At the DFT-LDA level, Hf3S5Te (R3) shows a calculated electronic band gap of 0.59 eV. According to HSEsol, Ti4GeN2O (Amm2) has a calculated electronic band gap of 0.00 eV. At the r2SCAN meta-GGA level, the (11-20) facet of rubidium hexafluorobismuthate (RbBiF6) (R-3, #148) (15.7 Å thick film) shows a calculated electronic band gap of 3.83 eV. At the DFT (PBEsol) level, the (110) facet of AgSnSb (F-43m, #216) (4.8 Å thick film) shows a calculated electronic band gap of 0.00 eV.